Simulation summary

MgZn7Se8 (space group I-42m) by PBEsol => average electron effective mass 0.10 m0
CsHgN3O6 (space group R3) by PBEsol (remark: doubtful: two programs disagree under PBEsol) => average electron effective mass 0.37 m0